* aluminum at the Σ13 (510)[001] symmetric tilt boundary of body-centered cubic Mo, 1 solute atom per 0.76 nm²: DFT-PBEsol (remark: only its sign in r2SCAN was checked against measurements) change in Griffith work of interfacial separation per solute atom (Rice-Wang, negative if embrittling), solute kept at the site where cleavage finds it -0.96 eV